Simulation summary

Calculations on Hf3Sn in #223 with rev-vdW-DF2 yield a lowest optical phonon at the zone centre (negative if imaginary) of 68.52 cm⁻¹.
With r2SCAN meta-GGA, we obtain for CsVTe3 in #20 (on the lattice of CsVSe3) a lowest optical phonon at the zone centre (negative if imaginary) of 40.03 cm⁻¹.
Calculations on Ag2NiSn in #123 with DFT (PBEsol) yield a density of states within about 0.2 eV of the Fermi level of 0.490 states/eV per atom, a mean Fermi velocity of 6.707 10⁵ m/s, a shear modulus (Hill average) of 31.82 GPa, a Young's modulus (Hill average) of 88.01 GPa, an elastic constant C11 of 154.9 GPa and an elastic constant C12 of 136.3 GPa.
Calculations on Fe10SiGe in #12 with SevenNet-l3i5 (machine-learned potential) yield a transverse speed of sound in a polycrystal of 2.749 km/s and an elastic Debye temperature of 408.7 K.
With DFT (PBEsol), we obtain for Cd4Zn2Se3STe2 in C2 a longitudinal speed of sound in a polycrystal of 3.677 km/s, a transverse speed of sound in a polycrystal of 1.757 km/s and an elastic Debye temperature of 195.4 K.
Calculations on Li2Ga2Se3Te in C2 with DD-r2SCANH+SOC yield a calculated smallest direct gap of 3.320 eV.
With r2SCAN meta-GGA, we obtain for Zr2Ge in #129 a density of states within about 0.4 eV of the Fermi level of 0.680 states/eV per atom.
With r2SCAN meta-GGA, we obtain for CaYCuSi in #216 a density of 4.246 g/cm³, a mean distance to the nearest neighbour of 3.037 Å, a lattice constant a of 7.014 Å and a mean distance from the Si site to its 8 nearest neighbours of 3.037 Å.
Calculations on Zr2VRe in #166 with HSEsol yield a volume of 18.0 Å³ per atom.
Calculations on Cs5H3F2 in #12 (+2.4% biaxial strain in the (001) plane, other dimensions held) with OFR2 yield a calculated band gap of 2.98 eV.
With r2SCAN+SOC, we obtain for HfTa2NbC4 in #25 a calculated band gap of 0.00 eV.
With r2SCAN+D3(BJ)-ATM, we obtain for BiSbAlS4Br in #8 a volume of 23.7 Å³ per atom.
Calculations on CaYCdAg in #216 with rev-vdW-DF2 yield a density of states within about 0.2 eV of the Fermi level of 0.730 states/eV per atom and a mean Fermi velocity of 4.608 10⁵ m/s.
Calculations on YNi2Cu4 in I4/mmm (on the lattice of YNi2Zn4) with r2SCAN meta-GGA yield a resistivity at 300 K of 17.2 μΩ cm.
Calculations on Sc3PTe2 in I4/mmm with r2SCAN meta-GGA yield a density of states within about 0.2 eV of the Fermi level of 0.442 states/eV per atom, a shear modulus (Hill average) of 39.12 GPa, a Young's modulus (Hill average) of 96.60 GPa, an elastic constant C11 of 135.3 GPa, an elastic constant C12 of 55.74 GPa and an elastic constant C13 of 35.82 GPa.
Calculations on L12 TiPt3 (-1% uniaxial strain along [111]) with LAK yield a density of states within about 0.2 eV of the Fermi level of 0.342 states/eV per atom, a mean Fermi velocity of 2.792 10⁵ m/s, an energy relative to the unstrained cell of 1.582 meV/atom and a uniaxial stress, positive in tension of -3.249 GPa.
Calculations on Ba2CaTaO6 in #12 with DFT (PBEsol) yield a density of states within about 0.2 eV of the Fermi level of 0.977 states/eV per atom, a shear modulus (Hill average) of 40.77 GPa, a Young's modulus (Hill average) of 109.1 GPa, a Poisson's ratio (Hill average) of 0.338, a longitudinal speed of sound in a polycrystal of 5.050 km/s and a transverse speed of sound in a polycrystal of 2.498 km/s.
Calculations on Hf2ZrPt in P4/mmm with DFT (PBEsol) yield an energy of formation of -0.55 eV per atom.
With DFT (PBEsol), we obtain for KIF6 in R-3 a hole mass (harmonic mean over directions) of 4.107 m_e, a shear modulus (Hill average) of 5.71 GPa, a Young's modulus (Hill average) of 14.82 GPa, an elastic constant C11 of 22.42 GPa and an elastic constant C12 of 11.20 GPa.
Calculations on SrLaPt2Ga2 in #164 with HSE06 hybrid DFT yield a bulk modulus of 72 GPa.
With HSE06 hybrid DFT, we obtain for Mg2PtPd in Cmmm a density of states within about 0.2 eV of the Fermi level of 0.178 states/eV per atom, a mean Fermi velocity of 12.43 10⁵ m/s, a shear modulus (Hill average) of 54.93 GPa, a Young's modulus (Hill average) of 142.4 GPa, a Poisson's ratio (Hill average) of 0.296 and a longitudinal speed of sound in a polycrystal of 4.512 km/s.
Calculations on Sc4Sb3S in #65 with MACE-MPA-0 (machine-learned potential) yield an energy of formation of -1.12 eV per atom.
Calculations on W2Mo2S7Se in #156 (+0.75% biaxial strain in the (0001) plane) with rVV10 (remark: without LO-TO splitting) yield a top optical phonon of 438 cm⁻¹.
Calculations on PtNiAl2 in #225 with DFT-LDA yield a density of states within about 0.2 eV of the Fermi level of 0.373 states/eV per atom and a mean Fermi velocity of 8.172 10⁵ m/s.